Calculations on OV (q = 0) in 3C-SiC with strain components (+0.15%, +0.15%, −2%) with ΔSCF r²SCAN with transition dipole from the orbitals yield a spontaneous emission lifetime of 30.2 ns.
With ΔSCF r²SCAN with transition dipole from the orbitals, we obtain for OV⁰ in 3C-SiC at (+0.8, −1.2, 0)% strain a spontaneous emission lifetime of 27.7 ns.